Calculated properties

| Formula | Space group | Case | Theory | ΔE_f [eV] |
|---|---|---|---|---|
| cubic GaIn2NaF6 | #225 | neutral In(Ga), 40-atom cell, chemical potentials of the pure elements | r²SCAN | 0.8 |